Simulation summary

Compound & Symmetry & Case & Method & Surface energy [J/m^2] \\
\hline
Zn$_3$BeTe$_4$(100) surface & P-43m & - & r²SCAN & 0.50 \\
Mg$_2$RhSi$_2$(20-1) surface & C2/m & - & r²SCAN & 1.04 \\
AlWCl$_8$(001) surface & Cmcm & - & r²SCAN & 0.03 \\
Zr2CO & R-3m & (10-17) surface & r²SCAN & 1.75 \\